Calculated properties

AM05 run on V3MoCo4Si4 (space group P-43m) (remark: doubtful) finished: electronic density of states near the Fermi level (within about 0.4 eV) = 0.431 states/eV per atom
LDA run on cubic SrCaCd₂ (space group No. 225) finished: electronic density of states near the Fermi level (within about 0.4 eV) = 0.737 states/eV per atom
PBE run on rhombohedral elemental antimony, neutral vacancy, 32-atom supercell finished: electronic density of states near the Fermi level (within about 0.4 eV) = 0.337 states/eV per atom
PBE run on orthorhombic LiBC₅ (space group No. 38), neutral C vacancy (site 1 of 3), 28-atom supercell finished: electronic density of states near the Fermi level (within about 0.4 eV) = 0.099 states/eV per atom
PBE run on A15 Ti₃Ir, Pt substitutional on Ir, 1 out of 8 finished: electronic density of states near the Fermi level (within about 0.4 eV) = 1.311 states/eV per atom
PBEsol run on tetragonal BaNiS₂ (space group No. 129) finished: electronic density of states near the Fermi level (within about 0.4 eV) = 0.534 states/eV per atom
PBE run on monoclinic W₃MoSi₈ (space group No. 10), Nb substitutional on W (site 1 of 2), 1 out of 6 finished: electronic density of states near the Fermi level (within about 0.4 eV) = 0.183 states/eV per atom
PBE run on tetragonal Y₂Tl₅In (space group No. 139), neutral In vacancy, 32-atom supercell finished: electronic density of states near the Fermi level (within about 0.4 eV) = 0.544 states/eV per atom
PBE run on shandite-type Ni₃Sn₂S₂ (space group No. 166) (remark: doubtful) finished: electronic density of states near the Fermi level (within about 0.4 eV) = 0.485 states/eV per atom
GFN1-xTB (tight binding) run on rhombohedral Si₂CGe (space group No. 160), P substitutional on Si (next to 1 Ge and 3 Si), 1 out of 14 finished: electronic density of states near the Fermi level (within about 0.4 eV) = 0.164 states/eV per atom
PBEsol run on rhombohedral Hf₂Zr₂CN₃ (space group No. 160) finished: electronic density of states near the Fermi level (within about 0.4 eV) = 0.284 states/eV per atom
PBEsol run on Sn4GeCSi10 (space group Cm) finished: electronic density of states near the Fermi level (within about 0.4 eV) = 0.212 states/eV per atom, Sn₂GeSi₅–Sn₂CSi₅ mixing energy (Cm endmembers as reference) = 30.82 meV per atom
PBE run on rhombohedral TaNbMoCo₉ (space group No. 160) finished: electronic density of states near the Fermi level (within about 0.4 eV) = 0.957 states/eV per atom
LAK run on hexagonal In₇Bi (space group No. 187) (remark: doubtful: the k-mesh, or the interpolation on it, may be too coarse) finished: electronic density of states near the Fermi level (within about 0.4 eV) = 0.479 states/eV per atom
PBE run on tetragonal HfV₂H₄ (space group No. 88) finished: electronic density of states near the Fermi level (within about 0.4 eV) = 0.488 states/eV per atom
PBEsol run on RuPt (space group R-3m), under +1% of biaxial strain in the (0001) plane ({111} on the underlying cubic axes) finished: electronic density of states near the Fermi level (within about 0.4 eV) = 1.298 states/eV per atom
vdW-DF-cx run on SrTiNi2Sb2 (space group R3m), neutral Sr vacancy, 24-atom cell (remark: doubtful: the average over energy may be far from the value at the Fermi level itself, and can even change the other way) finished: electronic density of states near the Fermi level (within about 0.4 eV) = 0.308 states/eV per atom
PBEsol run on L12 PtCu₃, Pb substitutional on Pt, 12.5% Pb-doped finished: electronic density of states near the Fermi level (within about 0.4 eV) = 0.326 states/eV per atom
PBEsol run on monoclinic PdPtTe₄ (space group No. 12) finished: electronic density of states near the Fermi level (within about 0.4 eV) = 0.442 states/eV per atom, direction-averaged Drude plasma frequency = 4.550 eV, ⟨ρλ⟩ (orientational average) = 17.10 10⁻¹⁶ Ω m²
PW91 run on hexagonal TaNbC₂ (space group No. 187) finished: electronic density of states near the Fermi level (within about 0.4 eV) = 0.383 states/eV per atom
PBE run on Nb6AlIn (space group Pm-3) finished: electronic density of states near the Fermi level (within about 0.4 eV) = 1.298 states/eV per atom, maximum zone-centre phonon frequency ω_max of the modelled cell = 265.9 cm-1
LDA run on ZrGeS3Se (space group P3m1), P substituting for S (site 2 of 3), 8.33% P finished: electronic density of states near the Fermi level (within about 0.4 eV) = 0.256 states/eV per atom
vdW-DF2 run on V4Zn5 (space group I4/mmm), In substituting for Zn (8-fold site), 10% In (remark: doubtful: the average over energy may be far from the value at the Fermi level itself, and can even change the other way) finished: electronic density of states near the Fermi level (within about 0.4 eV) = 0.620 states/eV per atom
r2SCAN run on orthorhombic CoCu₃ (space group No. 63) finished: electronic density of states near the Fermi level (within about 0.4 eV) = 0.574 states/eV per atom, spin polarization P close to the Fermi level = -50.44 %, maximum local spin moment = 1.872 μB